Q: What does AM05 give for In3GaAsBi3 (Pmm2, #25)?
A: The computed bandgap is 0.00 eV.

Task: estimate the B3LYP result for Ba2ScNbO6 (P4/mmm, #123) (+1% strain applied along the [110] axis).
Answer: computed bandgap 2.13 eV

Task: estimate the LDA result for SnO2 (P3121, #152) (remark: doubtful).
Answer: computed bandgap 1.41 eV
As measured, SnO2 (phase not stated) has a band gap of 3.5 eV (approximate value, undoped n-type).

Q: What does GGA-PBEsol give for InGa2PBi2 (I-4m2) (+2% uniaxial strain along [100])?
A: The computed bandgap is 0.00 eV.

Task: estimate the GGA-PBE result for BaAl2ZrO6 (P4/mmm, #123).
Answer: computed bandgap 1.71 eV

Q: What does r²SCAN give for Mg2Zn5O7 (R3m) (at 4 GPa)?
A: The computed bandgap is 1.51 eV.

Q: What does r²SCAN+rVV10 give for MgZnSi2N4 (Pc, #7)?
A: The computed bandgap is 4.06 eV.

Q: What does HSE06@PBE give for SnSi4 (Cm, #8) (-0.5% isotropic strain within the (010) plane) (remark: doubtful: the k-points may have missed a band edge, or a crossing of bands)?
A: The computed bandgap is 0.80 eV.